DFT results

Re2Al [I4/mmm], Re vacancy | RPBE + transition-state theory with r2SCAN vibrations (remark: the same calculation in r2SCAN missed its lab check on diffusion in compounds; the path's top is no true saddle, so the barrier is a little low) | log10 of the defect diffusion coefficient along the c axis in cm²/s at 300 °C: -31.0
Ta adatom on Al/Ta-terminated D022 Al3Ta(112), without surface reconstruction | RPBE + transition-state theory with r2SCAN vibrations (remark: the same calculation in r2SCAN missed its lab check on pure metals' adatoms; its lowest form is Ta on Al's site plus Al adatom; a lower path may exist; uses lower magnetic states in which it wasn't relaxed) | log10[D_d (cm²/s)] along [11-1] at T = 300 °C: -20.0 | decimal logarithm of the thickness-weighted surface mass diffusivity δD in cm³/s at 100 °C, [11-1] direction, in the stoichiometric crystal: -56.4 | decimal logarithm of the thickness-weighted surface mass diffusivity δD in cm³/s at 300 °C, [11-1] direction, in the stoichiometric crystal: -39.9 | decimal logarithm of the thickness-weighted surface mass diffusivity δD in cm³/s at 400 °C, [11-1] direction, in the stoichiometric crystal: -35.3
tetragonal CuAl2 [I4/mcm], vacant aluminum site (VAl) | PBEsol + transition-state theory with r2SCAN vibrations (remark: the same calculation in r2SCAN missed its lab check on diffusion in compounds) | base-10 logarithm of the point-defect diffusivity (cm²/s) at 300 °C for migration within the basal plane: -7.1
aluminum adatom on the calcium-terminated (100) face of C15-type Al2Ca, unreconstructed, termination with the lowest surface energy | r2SCAN + transition-state theory with r2SCAN vibrations (remark: this method missed its lab check on pure metals' adatoms; uses lower magnetic states in which it wasn't relaxed; this ideal face wouldn't be stable in equilibrium) | base-10 logarithm of the defect's surface diffusion coefficient in cm²/s along the faster of two perpendicular axes at 300 °C: -8.5 | log₁₀ of the surface diffusion parameter δD_s (cm³/s) for mass transport on a stoichiometric crystal at 100 °C, along the higher-diffusivity of two orthogonal in-plane axes: -24.4 | log₁₀ of the surface diffusion parameter δD_s (cm³/s) for mass transport on a stoichiometric crystal at 300 °C, along the higher-diffusivity of two orthogonal in-plane axes: -19.3 | log₁₀ of the surface diffusion parameter δD_s (cm³/s) for mass transport on a stoichiometric crystal at 400 °C, along the higher-diffusivity of two orthogonal in-plane axes: -17.9
Si_ad on Ru/Si-terminated RuSi(110) (CsCl prototype), without surface reconstruction | RPBE + transition-state theory with r2SCAN vibrations (remark: the same calculation in r2SCAN missed its lab check on pure metals' adatoms) | lg D_defect (D in cm²/s, 300 °C, ⊥ [001]): -5.1 | log10 of the surface mass-transport diffusivity δD (cm³/s) at 100 °C across [001], stoichiometric crystal: -17.2 | log10 of the surface mass-transport diffusivity δD (cm³/s) at 300 °C across [001], stoichiometric crystal: -14.8 | log10 of the surface mass-transport diffusivity δD (cm³/s) at 400 °C across [001], stoichiometric crystal: -14.1
tetragonal W5Si3 [I4/mcm], tungsten interstitial (W_i) | r2SCAN + transition-state theory with r2SCAN vibrations (remark: this method missed its lab check on diffusion in compounds; its lowest form is W on Si's site plus Si interstitial; a lower path may exist) | log10 of the defect diffusion coefficient along the c axis in cm²/s at 300 °C: -23.2
orthorhombic ZrSi [Cmcm], silicon interstitial (Si_i) | RPBE + transition-state theory with r2SCAN vibrations (remark: the same calculation in r2SCAN missed its lab check on diffusion in compounds; a lower path may exist) | log10 of the defect diffusion coefficient along the b axis in cm²/s at 300 °C: -21.8
the Al vacancy on Al-terminated L12 Al3Sc(110), ideal cut, lowest-energy termination | RPBE + transition-state theory with r2SCAN vibrations (remark: the same calculation in r2SCAN missed its lab check on pure metals' adatoms) | lg D_defect (D in cm²/s, 300 °C, ⊥ [001]): -11.3 | log10 of the surface mass-transport diffusivity δD (cm³/s) at 100 °C across [001], stoichiometric crystal: -28.4 | log10 of the surface mass-transport diffusivity δD (cm³/s) at 300 °C across [001], stoichiometric crystal: -21.8 | log10 of the surface mass-transport diffusivity δD (cm³/s) at 400 °C across [001], stoichiometric crystal: -20.0
the Al vacancy on Al/Sc-terminated C15 Al2Sc(110), ideal cut, lowest-energy termination | PBEsol + transition-state theory with r2SCAN vibrations (remark: the same calculation in r2SCAN missed its lab check on pure metals' adatoms; its lowest form is Al vacancy plus Al on Sc's site plus Sc on Al's site; this ideal face wouldn't be stable in equilibrium) | log10[D_d (cm²/s)] along [-110] at T = 300 °C: -9.2 | decimal logarithm of the thickness-weighted surface mass diffusivity δD in cm³/s at 100 °C, [-110] direction, in the stoichiometric crystal: -31.6 | decimal logarithm of the thickness-weighted surface mass diffusivity δD in cm³/s at 300 °C, [-110] direction, in the stoichiometric crystal: -23.9 | decimal logarithm of the thickness-weighted surface mass diffusivity δD in cm³/s at 400 °C, [-110] direction, in the stoichiometric crystal: -21.7
adsorbed Ta atom on the Si termination of C40 TaSi2(10-11), most stable rearrangement of the surface atoms found with 1×1 periodicity | r2SCAN + transition-state theory with r2SCAN vibrations (remark: this method missed its lab check on pure metals' adatoms; its lowest form is Ta on Si's site plus Si adatom; a lower path may exist) | log10[D_d (cm²/s)] along [010] at T = 300 °C: -16.5 | decimal logarithm of the thickness-weighted surface mass diffusivity δD in cm³/s at 100 °C, [010] direction, in the stoichiometric crystal: -51.2 | decimal logarithm of the thickness-weighted surface mass diffusivity δD in cm³/s at 300 °C, [010] direction, in the stoichiometric crystal: -37.1 | decimal logarithm of the thickness-weighted surface mass diffusivity δD in cm³/s at 400 °C, [010] direction, in the stoichiometric crystal: -33.2
copper adatom on the aluminum/copper-terminated (100) face of CuAl (C2/m), ideally cut from the bulk at the most stable terminating plane, unit-cell β of 125° | RPBE + transition-state theory with r2SCAN vibrations (remark: the same calculation in r2SCAN missed its lab check on pure metals' adatoms; a lower form of the defect may exist; this ideal face wouldn't be stable in equilibrium) | log10[D_d (cm²/s)] along [0-10] at T = 300 °C: -4.5 | decimal logarithm of the thickness-weighted surface mass diffusivity δD in cm³/s at 100 °C, [0-10] direction, in the stoichiometric crystal: -22.2 | decimal logarithm of the thickness-weighted surface mass diffusivity δD in cm³/s at 300 °C, [0-10] direction, in the stoichiometric crystal: -18.2 | decimal logarithm of the thickness-weighted surface mass diffusivity δD in cm³/s at 400 °C, [0-10] direction, in the stoichiometric crystal: -17.0
Rh adatom on the Si-terminated (011) surface of MnP-type RhSi, unreconstructed, termination with the lowest surface energy | r2SCAN + transition-state theory with r2SCAN vibrations (remark: this method missed its lab check on pure metals' adatoms; may include the magnetism of the slab's underside; uses lower magnetic states in which it wasn't relaxed) | log10[D_d (cm²/s)] along [100] at T = 300 °C: -14.8 | decimal logarithm of the thickness-weighted surface mass diffusivity δD in cm³/s at 100 °C, [100] direction, in the stoichiometric crystal: -48.1 | decimal logarithm of the thickness-weighted surface mass diffusivity δD in cm³/s at 300 °C, [100] direction, in the stoichiometric crystal: -34.5 | decimal logarithm of the thickness-weighted surface mass diffusivity δD in cm³/s at 400 °C, [100] direction, in the stoichiometric crystal: -30.7
Ni2Si [Pnma], interstitial Ni | PBEsol + transition-state theory with r2SCAN vibrations (remark: the same calculation in r2SCAN missed its lab check on diffusion in compounds) | log10 D_d ∥ a (defect diffusivity in cm²/s, T = 300 °C): -5.3
surface vacancy in fcc Al(110), without surface reconstruction | r2SCAN + transition-state theory with r2SCAN vibrations (remark: this method missed its lab check on pure metals' adatoms; this ideal face wouldn't be stable in equilibrium) | lg D_defect (D in cm²/s, 300 °C, ⊥ [-110]): -6.2
cubic Al2La [Fd-3m], Al–vacancy pair on the La sublattice | RPBE + transition-state theory with r2SCAN vibrations (remark: the same calculation in r2SCAN missed its lab check on diffusion in compounds) | log10 D_d (D_d in cm²/s, diffusivity of the defect itself, T = 300 °C): -13.9
V adatom on the Al termination of DO22 Al3V(101), unreconstructed, termination with the lowest surface energy | RPBE + transition-state theory with r2SCAN vibrations (remark: the same calculation in r2SCAN missed its lab check on pure metals' adatoms; its lowest form is V on Al's site plus Al adatom; a lower path may exist; uses lower magnetic states in which it wasn't relaxed; this ideal face wouldn't be stable in equilibrium) | lg D_defect (D in cm²/s, 300 °C, ⊥ [010]): -20.6 | log10 of the surface mass-transport diffusivity δD (cm³/s) at 100 °C across [010], stoichiometric crystal: -41.9 | log10 of the surface mass-transport diffusivity δD (cm³/s) at 300 °C across [010], stoichiometric crystal: -30.3 | log10 of the surface mass-transport diffusivity δD (cm³/s) at 400 °C across [010], stoichiometric crystal: -27.2
cubic OsAl [Pm-3m], Al–vacancy pair on the Os sublattice | RPBE + transition-state theory with r2SCAN vibrations (remark: the same calculation in r2SCAN missed its lab check on diffusion in compounds; uses lower magnetic states in which it wasn't relaxed) | log10 D_d (D_d in cm²/s, diffusivity of the defect itself, T = 300 °C): -24.8
cubic Rh [Fm-3m], single vacancy (VRh) | r2SCAN + transition-state theory with r2SCAN vibrations (remark: this method missed its lab check on diffusion in compounds, but not in pure metals) | log10 D_d (D_d in cm²/s, diffusivity of the defect itself, T = 300 °C): -17.4
tetragonal Ru2Al3 [I4/mmm], Ru–vacancy pair on the Al sublattice | RPBE + transition-state theory with r2SCAN vibrations (remark: the same calculation in r2SCAN missed its lab check on diffusion in compounds; its lowest form is Ru vacancy plus 2 × Ru on Al's site; a lower path may exist; uses lower magnetic states in which it wasn't relaxed) | log10 of the defect diffusion coefficient along the c axis in cm²/s at 300 °C: -21.3
Co vacancy on Si-terminated fluorite CoSi2(111), unreconstructed, termination with the lowest surface energy | r2SCAN + transition-state theory with r2SCAN vibrations (remark: this method missed its lab check on pure metals' adatoms; the vibrations may not be converged with the k-points; the saddle point is unconfirmed; the vibrations' electronic state is unsure; this ideal face wouldn't be stable in equilibrium) | log10[D_defect (cm²/s)] at T = 300 °C: -13.8
orthorhombic TiSi [Pnma], vacant silicon site (VSi) | r2SCAN + transition-state theory with r2SCAN vibrations (remark: this method missed its lab check on diffusion in compounds; uses lower magnetic states in which it wasn't relaxed) | log10 D_d ∥ a (defect diffusivity in cm²/s, T = 300 °C): -26.3
Al3Ni [Pnma], Al on Ni's site paired with one Ni vacancy | r2SCAN + transition-state theory with r2SCAN vibrations (remark: this method missed its lab check on diffusion in compounds; a lower path may exist) | log10 of the defect diffusion coefficient along the c axis in cm²/s at 300 °C: -26.5
Al adatom on Al/Cu-terminated D513 Cu2Al3(10-10), unreconstructed, termination with the lowest surface energy | PBEsol + transition-state theory with r2SCAN vibrations (remark: the same calculation in r2SCAN missed its lab check on pure metals' adatoms; this ideal face wouldn't be stable in equilibrium) | log10[D_d (cm²/s)] along [010] at T = 300 °C: -11.0
hexagonal VSi2 [P6_222], vacant silicon site (Va_Si) | PBEsol + transition-state theory with r2SCAN vibrations (remark: the same calculation in r2SCAN missed its lab check on diffusion in compounds) | log10 of the defect diffusion coefficient along the c axis in cm²/s at 300 °C: -8.8
orthorhombic PdSi [Pnma], silicon interstitial (Si_i) | RPBE + transition-state theory with r2SCAN vibrations (remark: the same calculation in r2SCAN missed its lab check on diffusion in compounds; its lowest form is Si on Pd's site plus Pd interstitial; a lower path may exist) | log10 D_d ∥ a (defect diffusivity in cm²/s, T = 300 °C): -8.0
Ni adatom on the Si-terminated (101) surface of MnP-type NiSi, most stable rearrangement of the surface atoms found with 1×1 periodicity | RPBE + transition-state theory with r2SCAN vibrations (remark: the same calculation in r2SCAN missed its lab check on pure metals' adatoms; may depend on the cell's size; this form of the face wouldn't be stable in equilibrium) | log10[D_d (cm²/s)] along [010] at T = 300 °C: -7.8
orthorhombic HfSi [Pnma], hafnium interstitial (Hf_i) | RPBE + transition-state theory with r2SCAN vibrations (remark: the same calculation in r2SCAN missed its lab check on diffusion in compounds; its lowest form is Hf on Si's site plus Si interstitial; a lower path may exist) | log10 of the defect diffusion coefficient along the c axis in cm²/s at 300 °C: -18.7
trigonal Ni2Al3 [P-3m1], Ni–Al vacancy pair | PBEsol + transition-state theory with r2SCAN vibrations (remark: the same calculation in r2SCAN missed its lab check on diffusion in compounds; a lower path may exist) | log10 of the defect diffusion coefficient along the c axis in cm²/s at 300 °C: -13.7
RuAl [Pm-3m], interstitial Ru | RPBE + transition-state theory with r2SCAN vibrations (remark: the same calculation in r2SCAN missed its lab check on diffusion in compounds; the barrier is too low for transition-state theory; uses lower magnetic states in which it wasn't relaxed) | log10 D_d (D_d in cm²/s, diffusivity of the defect itself, T = 300 °C): -3.6
Si adatom on Mo/Si-terminated A15 Mo3Si(100), unreconstructed, termination with the lowest surface energy | RPBE + transition-state theory with r2SCAN vibrations (remark: the same calculation in r2SCAN missed its lab check on pure metals' adatoms) | base-10 logarithm of the defect's surface diffusion coefficient in cm²/s along the faster of two perpendicular axes at 300 °C: -7.6 | log₁₀ of the surface diffusion parameter δD_s (cm³/s) for mass transport on a stoichiometric crystal at 100 °C, along the higher-diffusivity of two orthogonal in-plane axes: -25.9 | log₁₀ of the surface diffusion parameter δD_s (cm³/s) for mass transport on a stoichiometric crystal at 300 °C, along the higher-diffusivity of two orthogonal in-plane axes: -20.3 | log₁₀ of the surface diffusion parameter δD_s (cm³/s) for mass transport on a stoichiometric crystal at 400 °C, along the higher-diffusivity of two orthogonal in-plane axes: -18.7
La adatom on the Si-terminated (112) surface of ThSi2-type LaSi2, unreconstructed, termination with the lowest surface energy | r2SCAN + transition-state theory with r2SCAN vibrations (remark: this method missed its lab check on pure metals' adatoms; a lower path may exist; uses lower magnetic states in which it wasn't relaxed; this ideal face wouldn't be stable in equilibrium) | log10[D_d (cm²/s)] along [-110] at T = 300 °C: -27.7 | decimal logarithm of the thickness-weighted surface mass diffusivity δD in cm³/s at 100 °C, [-110] direction, in the stoichiometric crystal: -91.2 | decimal logarithm of the thickness-weighted surface mass diffusivity δD in cm³/s at 300 °C, [-110] direction, in the stoichiometric crystal: -62.3 | decimal logarithm of the thickness-weighted surface mass diffusivity δD in cm³/s at 400 °C, [-110] direction, in the stoichiometric crystal: -54.3
Zr2Si [I4/mcm], Zr on Si's site paired with one Si vacancy | RPBE + transition-state theory with r2SCAN vibrations (remark: the same calculation in r2SCAN missed its lab check on diffusion in compounds; a lower path may exist) | base-10 logarithm of the point-defect diffusivity (cm²/s) at 300 °C for migration within the basal plane: -43.0